Si vacancy near the interface of SiO2 on 4H-SiC(11-20), on the 4H-SiC side, 6.8 Å from interface 2, site with 4 C nearest neighbors by HSE06 (remark: one site in one model; the defect moves or rebonds away from this site; this method missed its lab check) => defect level (+2/+1) above EV of 4H-SiC 1.32 eV, +2/+1 ionization level below the CBM of 4H-SiC 1.81 eV, thermodynamic transition level ε(+2/+1) relative to the valence band maximum of amorphous SiO2 3.46 eV, depth of the (+2/+1) defect level below the conduction band edge of amorphous SiO2 4.01 eV, defect level (+1/0) above EV of 4H-SiC 2.03 eV, +1/0 ionization level below the CBM of 4H-SiC 1.11 eV
O vacancy near the Al2O3/4H-SiC(0001) interface, 2.9 Å into amorphous Al2O3 from interface 1 (Si face, (0001), of 4H-SiC), site bonded to 3 Al by HISS (remark: one site in one model; includes a wider rearrangement of the stack; not converged with the cell's size; a lower structure may be missing; the same calculation in HSE06 missed its lab check) => defect level (+2/0) above EV of 4H-SiC 2.27 eV